DFT results

DFT (r2SCAN) gives CoRh3Bi4P4 (space group P1) (ε_biax = -2% in the (100) plane) a lattice constant a of 6.331 Å, a lattice constant b of 6.206 Å, a lattice constant c of 6.232 Å, a density of 9.842 g/cm³, a mean distance to the nearest neighbour of 2.398 Å and a shortest distance from P to its first shell of neighbours of 2.226 Å.

DFT (r2SCAN) gives IrCuZnGa (space group I-4m2) a volume of 13.3 Å³ per atom.

DFT (r2SCAN) gives MnCo4Pd4 (space group I4/mmm) a lowest optical phonon at the zone centre (negative if imaginary) of 86.99 cm⁻¹.

rVV10 predicts that C3H3BrN2S3 (space group P2_1/m) has a calculated smallest direct gap of 1.471 eV.

WC predicts that Ti3Te (space group Pm-3n) (+2% axial strain in the [001] direction) has a density of states within about 0.2 eV of the Fermi level of 1.529 states/eV per atom.

PET-OMAD-S+D3(BJ) (machine-learned potential) predicts that KZnBi (space group P4/nmm) has a volume of 27.6 Å³ per atom.

PBEsol+SOC predicts that Hf2TaVS8 (space group P3m1) has a calculated band gap of 0.00 eV.

rVV10 gives C8H6Se2 (space group P2_1/c) (under an applied pressure of 6 GPa) (remark: without LO-TO splitting) a highest zone-center phonon of 3207 cm⁻¹.

DFT (PBEsol) predicts that FeCoAl2 (space group I4_1/amd) has a formation energy of -0.50 eV per atom.

optB88-vdW gives CsGeO6Cl (space group P312) (-0.8% axial strain in the [11-20] direction) an electron effective mass of 0.66 electron masses.

MACE-MPA-0 (machine-learned potential) gives AgCu2PSe4 (space group P-42m) a bulk modulus of 16 GPa.

hybrid DFT (HSE06) predicts that CN (space group P-6m2) (remark: doubtful: it includes the strain energy of another functional's geometry) has an energy relative to the Pnnm structure of 3259 meV/atom.